Calculated properties

## half-Heusler LuPtBi (F-43m), neutral Bi on the Pt site, 24-atom cell, chemical potentials of the pure elements
LDA results
formation energy: 5.6 eV